P63mc MoN(11-20) on C2/c Nb2O5(100); r2SCAN+rVV10; shortest interfacial contact distance: 2.01 angstrom; dipole-induced potential shift at the interface: -1.24 eV
ZrRh3/BAs(001); DFT-r2SCAN; interface energy E_int: 0.40 J/m^2
orthorhombic Hf3AlN(021) on chalcopyrite CuBS2(101); r2SCAN+rVV10 with HSE06 band edges (remark: this method failed a lab check: a barrier's change between two metals on one substrate); Schottky barrier height for electrons: 1.23 eV; Schottky barrier height for holes: 1.50 eV
NiSi/N-terminated diamond(001); DFT-r2SCAN; interface energy E_int: 3.24 J/m^2
α-MoB-structured MoB(112) with a Cu(111) overlayer; r2SCAN+rVV10; work of interfacial separation per unit area: 3.46 J/m^2; effective work of adhesion min(W_sep, 2γ_metal): 3.46 J/m^2; contact angle: 30 °; interface distance d_int: 1.69 angstrom
α-Ga(001)/cubic ZrRh3(110) stack; r2SCAN+rVV10; interface separation energy: 4.38 J/m^2; shortest interfacial contact distance: 2.41 angstrom; work function of the film minus that of the substrate: -0.19 eV
amorphous Zn0.6Al0.4O1.2 deposited on GaN; DFT-r2SCAN (remark: a learned potential made the glass); dielectric film density: 4.020 g cm⁻³; optical dielectric constant of the insulator: 3.100
CuAu(101) on GaPO4(01−12) (berlinite structure); r2SCAN+rVV10 (remark: this method failed a lab check: a work of adhesion's change between two substrates); work of interfacial separation per unit area: 0.85 J/m^2; effective work of adhesion min(W_sep, 2γ_metal): 0.85 J/m^2; contact angle: 113 °